Computed values

According to LAK on r²SCAN geometries, an O atom (bonded to 4 Zn at 1.91 to 2.07 Å) in amorphous InGaZnO4 (a-InGaZnO4) (defect-free, quenched sample 6) (remark: such values missed their lab check; a learned potential made the glass) has a ¹⁷O C_Q of 2.68 MHz.